Simulation summary

Crystal	Theory	Result
cubic ZnAl2O4(100) with a cubic TiN(100) overlayer	r²SCAN+rVV10	shortest distance across 1.83 Å; interface dipole -2.56 eV
SiO2(100) (P41212) with a cubic LiCl(100) overlayer, fit 2	r²SCAN+rVV10	shortest distance across 1.76 Å